Simulation summary

Task: estimate the r2SCAN+rVV10 result for Ag2WO4 (space group Pbam, orthorhombic).
Answer: mass density 8.56 g/cm^3, ΔE vs. competing phases 114 meV/atom and atomization energy per atom 5.05 eV/atom
In the lab, Ag2WO4 (high-temperature, Pnn2) shows a density of 7.88 g/cm³.

Task: estimate the DFT-PBE result for Ag2ZnSiS4 (space group Pc, monoclinic).
Answer: mass density 4.25 g/cm^3, ΔE vs. competing phases -12 meV/atom and atomization energy per atom 3.37 eV/atom
Measurements on it find a density of 4.366 g/cm³ (monoclinic, calculated from X-ray cell).

Task: estimate the DFT-r2SCAN result for CsLiNpS3 (space group Cmcm, orthorhombic).
Answer: mass density 4.79 g/cm^3 and atomization energy per atom 4.38 eV/atom

Q: What does r2SCAN+rVV10 give for ZrCl (space group R-3m)?
A: The mass density is 4.66 g/cm^3, the ΔE vs. competing phases is -57 meV/atom, the atomization energy per atom is 5.23 eV/atom and the D(EF) is 0.23 per eV per atom.

Task: estimate the DFT-r2SCAN result for LiBeAs (space group R-3m, rhombohedral).
Answer: mass density 3.39 g/cm^3 and atomization energy per atom 3.29 eV/atom
When LiBeAs (ZrSiS type, P4/nmm) is measured, the density is 3.41 g/cm³ (single crystal).

Q: What does DFT-PBE give for tetragonal YNbO4?
A: The mass density is 5.37 g/cm^3, the ΔE vs. competing phases is -87 meV/atom and the atomization energy per atom is 7.11 eV/atom.
In experiments on YNbO4 (I41/a), the density is 5.7 g/cm³ (fergusonite, tetragonal, natural mineral).

Task: estimate the r2SCAN+U result for Cs7Ni2Cl11 (space group C2/m, monoclinic).
Answer: mass density 3.63 g/cm^3

Q: What does r2SCAN+rVV10 give for PdPoF4 (space group C2)?
A: The mass density is 7.72 g/cm^3 and the atomization energy per atom is 3.42 eV/atom.

Q: What does DFT-r2SCAN give for LiRuF6 (space group P-31c)?
A: The mass density is 3.81 g/cm^3, the ΔE vs. competing phases is 6 meV/atom and the atomization energy per atom is 3.98 eV/atom.

Task: estimate the DFT-r2SCAN result for Sc3NiCuSi (space group Amm2, orthorhombic) (NSP calculation).
Answer: mass density 4.54 g/cm^3, atomization energy per atom 4.74 eV/atom and D(EF) 0.53 per eV per atom

Task: estimate the DFT-r2SCAN result for BaZnGa (space group Pmma, orthorhombic).
Answer: mass density 5.25 g/cm^3, atomization energy per atom 2.48 eV/atom and D(EF) 0.85 per eV per atom

Q: What does r2SCAN+U give for TlF (space group Fm-3m, cubic) (NSP calculation)?
A: The mass density is 8.60 g/cm^3.
Measurements on TlF (Pbcm) find a density of 8.23 g/cm³ (277 K).